DFT results

According to MACE-MPA-0+D3(BJ) (machine-learned potential), In4TeSeS2 [P3m1] (under biaxial strain of -1.5% in the (0001) plane) has a strain energy of 3.383 meV/atom and an average in-plane stress (tensile positive) of -1.251 GPa.

According to DFT (PBEsol), GeSi5 [C2/m] (ε_[010] = +1%, uniaxial) has a strain energy of 0.971 meV/atom and a σ_uniaxial (tensile > 0) of 1.516 GPa.

At the DFT-LDA level, h-boron nitride (ε_[1-100] = -0.8%, uniaxial) shows a strain energy of 1.515 meV/atom and a σ_uniaxial (tensile > 0) of -6.939 GPa.

According to GFN1-xTB (tight binding), Al4P3As [Cm] (+3.6% biaxial strain in the (001) plane) has a strain energy of 18.55 meV/atom and an average in-plane stress (tensile positive) of 3.682 GPa.